compound; symmetry; case; functional; result
LaSO; Cmce; (110) facet, t_film = 13.4 Å; PBEsol+D3(BJ); CBM depth below vacuum 1.88 eV
monoclinic InTaO₄; -; -; optB86b-vdW; calculated VBM–CBM gap 3.67 eV